Compound; Space group; Case; Theory; Formation energy [eV per atom]; experimental value
B1 La1 N2; Cmc21, No. 36; -; r²SCAN; -1.51; -
BaTe; Cmcm; -; r²SCAN+rVV10; -2.01; BaTe (Fm-3m): formation enthalpy = -269.6 kJ/mol
C1 N4 Th1 Zr1; P3m1, No. 156; -; r²SCAN; -1.29; -
KAlF4 (potassium tetrafluoroaluminate); R-3m, No. 166; no spin; r²SCAN; -3.55; -
CsPb2Ta3O10; Amm2; -; r²SCAN; -2.62; -
Cl4 O1 Rb1 Ta1; P4, No. 75; -; GGA-PBEsol; -1.91; -
Ca1 Ge3 Sb3 Te1; P4/mmm, No. 123; -; r²SCAN; -0.16; -
Ag2 Si2 Sr1; I4/mmm, No. 139; -; r²SCAN; -0.31; -
I2 Ru1 Y2; P21/m, No. 11; no spin; r²SCAN+rVV10; -0.92; -
N1 Na2 O2 V1; C2221, No. 20; -; r²SCAN+rVV10; -1.85; -
CdC2O4 (cadmium oxalate); P21/c, No. 14; -; r²SCAN+D4; -1.30; -
Sr8Al12O21Te2; Cm; -; r²SCAN; -3.01; -